DFT results

## CdMn2Br6 (space group P-31m), sheet, 2 layers
BEEF-vdW results
electron affinity: 4.58 eV

## cubic K2SiH6 (space group Fm-3m), Cl substituting for H, 1 in 24
DD-RSH-CAM results
calculated widest gap near the Fermi level: 4.681 eV
calculated gap between filled and empty levels: 4.681 eV

## Y7FeI12 (space group R-3), Zr substituting for Y (6-fold site), 1 in 14
r²SCAN0 results
calculated gap between filled and empty levels: 0.653 eV
net spin moment of the cell: 7 μB
largest spin moment on one atom: 1.964 μB

## In2ZrF6(0 1 0) surface (space group C2/m, no. 12), 3.9-Å-thick slab
BEEF-vdW results
remark: doubtful: it includes the strain energy of another functional's geometry
surface energy: 0.20 J/m²